Compound, Symmetry, Case, Functional, Result, lab value
Be2SnSiP4, "I-4, no. 82", -, DFT-r2SCAN, modulus of rigidity (G) 63 GPa; elastic modulus 154 GPa, -
Cu2CdSnTe2Se2, Fmm2, -, HSE06 with spin-orbit coupling, theoretical band gap E_g 0.37 eV, -
Nb2FeNiSi2, Pmc21, (120) surface, DFT-r2SCAN, work function φ 4.20 eV, -
cubic antiperovskite Ni3ZnN, -, -, DFT-PBEsol, atomic volume 10.2 Å³ per atom, -
forsterite (dimagnesium silicate), -, -, DFT-r2SCAN, density 3.25 g/cc; formation energy with respect to competing phases -27 meV atom⁻¹; atomization energy per atom 5.85 eV/atom, density = 3.22 g/cm³ (olivine)
(CO2)(SO2F2), "P-42_1m, no. 113", (1 1 1) slab, r2SCAN+rVV10, specific surface energy 0.12 J/m², -
PtSbI, "P-1, no. 2", -, r2SCAN+rVV10, bulk modulus B_0 37 GPa, -
ZrZn2Al, "P4/mmm, no. 123", -, DFT-PBEsol, atomic volume 16.2 Å³ per atom, -
Fe2Co3Ga, "P-3m1, no. 164", (10-12) slab, RPBE, RPBE adsorption energy of H -0.59 eV; RPBE adsorption energy of N -0.52 eV; hydrogen adsorption energy minus nitrogen adsorption energy calculated with the RPBE functional -0.08 eV, -
TlVO3, Pbcm, -, r2SCAN+rVV10, theoretical band gap E_g 3.00 eV, -
CsAlO(TeO3), "Pna2_1, no. 33", -, DFT-r2SCAN, net magnetic moment μ 0.00 μB/atom, -
BaHfSi3O9, P63, -, DFT-r2SCAN, modulus of rigidity (G) 46 GPa; elastic modulus 116 GPa, -
Mg4P6N12S, "I-43m, no. 217", -, DFT-r2SCAN, heat of formation -1.02 eV/atom, -
Fe2Rh3Al, "P-3m1, no. 164", (11-20) slab, DFT-r2SCAN, specific surface energy 2.08 J/m², -
RbAsN2, "I-42d, no. 122", -, DFT-r2SCAN, theoretical smallest valence-to-conduction band separation at the same k-point 2.64 eV, -
Li3AlSb2, "Cmce, no. 64", -, r2SCAN+rVV10, density 3.60 g/cc; formation energy with respect to competing phases -23 meV atom⁻¹; atomization energy per atom 2.95 eV/atom, -
Ir3PtZnGa3, P4mm, (001) surface, DFT-r2SCAN, specific surface energy 1.37 J/m², -
Zr5Te4, "I4/m, no. 87", -, r2SCAN+rVV10, heat of formation -0.98 eV/atom, -
LiCuO2, "C2/m, no. 12", -, r2SCAN+U+rVV10, bulk modulus B_0 84 GPa, -
Pd5Se4, "I4/m, no. 87", -, DFT (LDA), atomic volume 17.1 Å³ per atom, -
CaPd3Ti4O12, "Im-3, no. 204", -, DFT-HSE06, net magnetic moment μ 0.00 μB/atom, -
Y3Ni4, "Cmcm, no. 63", (0 1 1) slab, DFT-r2SCAN, work function φ 3.02 eV, -
Zr3N4 (trizirconium tetranitride), "Cmcm, no. 63", -, DFT-r2SCAN, heat of formation -1.78 eV/atom, -
MgNb35N18, Cm, (111) surface, DFT-r2SCAN, specific surface energy 2.48 J/m², -
Lu3O3(OH)Se, R-3m, -, optB86b-vdW, heat of formation -2.96 eV/atom, -
RuAl2, "P6_222, no. 180", (10-11) slab, DFT-r2SCAN, specific surface energy 2.29 J/m², -
ZnGa2SiAs4, P-42m, -, DFT-r2SCAN, heat of formation -0.34 eV/atom, -
Mg2CdZnSe4, "I-42m, no. 121", -, r2SCAN+rVV10, heat of formation -1.11 eV/atom, -
hexagonal ReB2, P63/mmc, "(10-10) surface, slab: large", DFT-r2SCAN, E_ad of H using r²SCAN -0.85 eV; E_ad of S using r²SCAN -2.15 eV; r2SCAN adsorption energy of H relative to that of S 1.30 eV, -
Ca9ReO9, "P4/nmm, no. 129", -, DFT-r2SCAN, modulus of rigidity (G) 85 GPa; elastic modulus 207 GPa, -
BaSc2ZrS6, "C2/m, no. 12", -, DFT-r2SCAN, ε_elec from r2SCAN 5.57, -
KAc2AsTe2, "P-3m1, no. 164", -, DFT-HSE06, theoretical smallest valence-to-conduction band separation at the same k-point 1.88 eV; theoretical band gap including spin-orbit coupling 1.25 eV, -